First-principles data

## Ge3SnSi2N8 (Pm)
DFT-LDA results
remark: doubtful: the cell and its end members may not have kept one structure
ΔH_mix relative to Ge3Si3N8 (P-6) and Ge3Sn3N8 (P-6): 52.18 meV/atom